At the PET-OMAD-S (machine-learned potential) level, Au substituting for Zn (site 2 of 3) in BaZn5 (space group Cmcm) (1 in 20) shows a substitution energy E_sub of -0.53 eV.
According to PBEsol+U+D3(BJ), a (11-20) slab of Gd1 P1 Pt1 (about 10 Å thick) has a N(E) within ~0.2 eV of E_F of 0.363 states/eV per atom, a spin polarization near the Fermi level of -0.29 % and a maximum spin magnetic moment on a single atom of 7.118 Bohr magnetons.